Computed values

* α-cristobalite SiO2(101) with 4.9 single silanols per nm², those unreacted O-H bonds that were held in place (4 per cell) around the step O-MoCl4* + BEt3 → O-MoEtCl3* + BEt2Cl (earlier: MoCl5 binds at O-H and loses Cl as HCl), 1.6 nm² cell: finite-field PBEsol (remark: not checked against measurements; each bond is taken as a local mode) total IR absorption intensity of these bonds' stretches in the step's initial state (E-field along the surface normal) 27 km/mol
* Si(100)-(2×1), with one H on each dimer atom, those unreacted Si-H bonds that were held in place (7 per cell) around the step Si-H* + HfCl4 → Si-HfCl3* + HCl, 1.2 nm² cell: finite-field PBEsol (remark: not checked against measurements; each bond is taken as a local mode) total IR absorption intensity of these bonds' stretches in the step's initial state (E-field along the surface normal) 95 km/mol